First-principles data

formula	symmetry	functional	work function [eV]
Ge₃MoZr₄ (2 1 1)	I4/mcm	LDA	3.6